Computed values

Crystal, Space group, System, Method, "S (300 K, doping 1e+18 cm⁻³) [uV/K]", "S (300 K, doping 1e+19 cm⁻³) [uV/K]", "S (300 K, doping 1e+20 cm⁻³) [uV/K]", "S (300 K, doping 1e+21 cm⁻³) [uV/K]"
monoclinic C4H10CuIN2, C2/m, n-type carriers, r²SCAN + spin-orbit coupling, -450, -256, -95, -29